HSE predicts that a V_Hf^{0} center in Hf2TaNbC4 (space group I4/mmm, #139) (simulation box of 32 atoms) has a density of states within about 0.4 eV of the Fermi level of 0.202 states/eV per atom.
WC predicts that Sr2HfBiO6(010) (space group P2_1/c, #14) (film 6.0 angstroms in thickness) (remark: doubtful: a missing or small moment may come from starting with too little spin, or none) has a work function of 4.82 eV.
vdW-DF3-opt2 gives a slab model of the (010) surface of VCr (roughly 10 Å in thickness, a {110} face of the cubic parent, outermost chromium substituted with tungsten) a calculated band gap of 0.00 eV.
HSE06+D3(BJ) predicts that a V_W^{0} center (next to 6 Se) in Ta2W2SSe7 (space group P3m1, #156) (simulation box of 48 atoms) has a density of states within about 0.4 eV of the Fermi level of 0.381 states/eV per atom.
PBEsol0 gives Ag substituting for Cu in La3CuGeS7 (space group P63) (1 in 4) a calculated widest gap near the Fermi level of 3.323 eV and a calculated gap between filled and empty levels of 3.323 eV. Measurements on undoped La3CuGeS7 (hexagonal, P63) find a band gap of 2.57 eV (approximate value).
HSE gives an Al_Ag^{0} center in CaYAgAl (space group F-43m, #216) (vs. pure elements, 32 atoms/cell) (remark: doubtful: it includes the strain energy of another functional's geometry) a formation energy of -0.17 eV.
HISS+SOC predicts that SrMgPdAg(11-20) (space group R3m, #160) (film 9.2 angstroms in thickness) (remark: doubtful) has a density of states within about 0.2 eV of the Fermi level of 0.409 states/eV per atom.
r²SCAN gives Cr2Pd2AgAu3 (space group Fmmm, #69) a volume of 16.2 Å³ per atom.